| Crystal | Case | Method | Remark | Result |
|---|---|---|---|---|
| bare (100) surface of TiN | ordered monolayer of the phosphonic acid C7H9O3P (R-PO(OH)2 → RPO3H* + ½ H2, R = benzyl), 3.2 molecules per nm², 2 per cell | rev-vdW-DF2 | not checked against measurements | monolayer formation energy per molecule from the uncoated substrate and the vapor (negative values favorable) -3.37 eV; SAM formation energy per area vs the unfunctionalized surface and gas-phase precursor (favorable when negative) -10.8 eV/nm²; bare-substrate work function 3.19 eV |
| tetragonal rutile tin dioxide | Cu-for-Sn substitution, net spin 3 μB at charge 0 and 2 μB at charge -1 | DD-r2SCAN + one-dimensional multiphonon theory with HSE06 coupling | the spin is unsure; the carrier changes its orbital on the way; from an extrapolated curve; near or past the s-wave limit, so it only shows fast capture; such values missed their lab check badly, and real capture can be far faster | direct nonradiative multiphonon hole capture cross section at T = 300 K, initial charge state -1 9.4e-13 cm² |
| Ge diffusion along the coincidence interface of Rh(111) with Ti-terminated TiN(111) | matched at 16:13 surface cells, rotated by 13.9°, TiN strained by -0.4% and -0.4% | PBEsol | the same calculation in r2SCAN missed its lab check; an idealized interface; metastable, as the host can rebuild around the defect | Q ∥ [1̄01] (incl. any defect formation) 3.08 eV; Q ∥ [12̄1] (incl. any defect formation) 3.08 eV; activation energy in the easiest direction minus the bulk value -0.37 eV; difference between grain-boundary and bulk activation energies plus segregation energy (lowest-barrier direction) -0.48 eV |
| free-standing Hf₀.₅Zr₀.₅O₂ slab (parent phase: tetragonal P42/nmc, orientation: (001), cation layers: 4) | indexed on a 3.6 × 3.6 × 5.2 Å cell, Hf and Zr in alternate planes, with 2 H2O taken up on each face per 26 Å² cell | r2SCAN+rVV10 | this method missed its lab check; the bare film is only metastable; it may have no barrier to the lower form; only metastable | reaction energy per H₂O taken up by the bare film (negative if exothermic) -1.350 eV |
| gaseous AlMe2(NC4H8) | name: dimethyl(pyrrolidino)aluminium | binary-encounter-Bethe (BEB) theory on Hartree-Fock orbitals with an ωB97M-V threshold | this method missed its lab check | maximum total electron-impact ionization cross section 21.1 Å² |
| amorphous In-Ga-Zn oxide (In:Ga:Zn = 1:2:1) | O atom (bonded to 2 Ga and 1 Zn; 3.56 Å from the defect) at an O vacancy holding one H (charge +1; as H on metal; the missing O was bonded to 1 In and 2 Ga; nearest metals Ga at 1.8 Å, Ga at 2.2 Å, In at 3.3 Å, In at 3.4 Å and Ga at 3.5 Å) | r2SCAN | such values missed their lab check; a learned potential made the glass | ¹⁷O QCC (C_Q) 5.25 MHz; electric-field-gradient (EFG) asymmetry η 0.12 |
| hydroxylated hexagonal La2O3(0001), with 10.0 OH per nm² | etch step *La + *OH + HF(g) → *La-F + H2O(g) (HF turning OH into H2O), 1.20 nm² cell | r2SCAN+rVV10 | the saddle covers only a later part of the step; the surface has many forms, and lower ones may exist; the surface is metastable, as it has a lower form; charges from the smooth valence density | QTAIM charge of the reacting O atom in the transition state -1.37 e; QTAIM charge of the reacting F atom in the transition state -0.83 e; QTAIM charge of the reacting H atom in the transition state 0.68 e |
| dissociation of adsorbed HCN into adsorbed CH and N on the Cl-covered, Si-terminated NbSi₂(101̄2) surface (3.9 Cl nm⁻²) | 1.53 nm² cell | r2SCAN+rVV10//rev-vdW-DF2 | the same calculation in rev-vdW-DF2 missed its lab check on clean surfaces' barriers; the barrier may be far too high, as the path may not begin at the reactant's lowest pose | activation energy from the adsorbed reactant 1.24 eV; reverse activation barrier from the separately adsorbed products 2.51 eV; change in transition-state energy from the clean surface, with both energies relative to the gas 0.26 eV |